First-principles data

r²SCAN+rVV10 gives a surface O atom (bonded to Si, and to Sn of the adsorbate; level with the adsorbate-free surface's top heavy atom) beside the adsorbed product of the step O-H* + Sn(NMe2)4 → O-Sn(NMe2)3* + HNMe2 on Si(100)-(2×1) slab with one OH at the same end of every dimer in a row and one H at the opposite end (coverage 0.85 per nm²) (remark: the surface is metastable, as it has a lower form; the product may have lower forms) a bond length O-Si of 1.64 Å and a bond length O-Sn (to the adsorbate) of 1.96 Å.
r²SCAN+rVV10 predicts that a surface O atom (bonded to Si, and to N of the adsorbate; 1.1 Å below the adsorbate-free surface's top heavy atom) beside adsorbed atomic N on amorphous SiO2 with 4.1 OH per nm² (coverage 0.69 per nm²) (remark: one small patch, and a learned potential made the glass; the surface is metastable, as it has a lower form; a bond of the surface opens) has a bond length O-Si of 1.70 Å and a bond length O-N (to the adsorbate) of 1.37 Å.